r²SCAN gives CaZnSi$_{2}$N$_{4}$ [I$\bar{4}$] a phonon cutoff frequency of 999 1/cm, an ω$_{LO}$,max at Γ of 999 1/cm, a DOS-weighted average phonon frequency ω$_{av}$ of 480 1/cm, a Debye temperature from the mean lattice vibrational frequency of 920 K, a max. phononic bandgap width of 62 1/cm and a phonon zero-point energy E$_{ZP}$ of 89.2 meV per atom. r²SCAN predicts that LaVGe$_{3}$ [P6$_{3}$/mmc] (remark: may be too low, without LO-TO splitting) has a phonon cutoff frequency of 295 1/cm.